Formula, Case, Method, Remark, Result
B at the symmetric tilt GB in hcp Ru with boundary plane (20-21) and tilt axis [1-210], 1.39 solute atoms per nm², RPBE, the same calculation in r2SCAN missed its lab check, segregation energy from its most stable site in bulk Ru (negative if bound) (most stable site) -1.45 eV
interphase-boundary diffusion of F along coincidence-matched Ru(0001)/Ti-terminated TiN(111), "matched at 16:13 surface cells, rotated by 13.9°, TiN strained by 0.3% and 0.3%", DFT-PBEsol, the same calculation in r2SCAN missed its lab check; an idealized interface, segregation energy from its most stable site in bulk Ru (negative if bound) -3.61 eV
W diffusion along the coincidence interface of Ru(0001) with bcc Ta(110), "matched at 6:5 surface cells, rotated by 19.5°, Ta strained by 0.2% and -1.8%", RPBE, "the same calculation in r2SCAN missed its lab check; an idealized interface; metastable, as the host can rebuild around the defect", segregation energy from its most stable site in bulk Ru (negative if bound) -0.09 eV
O diffusion along the coincidence interface of Ru(0001) with two sheets of graphene, "matched at 13:16 surface cells, rotated by 13.9°, graphene strained by -1% and -1%", RPBE+D4, the same calculation in r2SCAN missed its lab check; an idealized interface; its electronic state is unsure; its dispersion energy is unsure, segregation energy from its most stable site in bulk Ru (negative if bound) -3.14 eV
N diffusion along the coincidence interface of Ru(0001) with Ti(0001), "matched at 16:13 surface cells, rotated by 13.9°, Ti strained by 2.2% and 2.2%", RPBE, the same calculation in r2SCAN missed its lab check; an idealized interface; the defect probably lies lower away from the interface, segregation energy from its most stable site in bulk Ru (negative if bound) -3.58 eV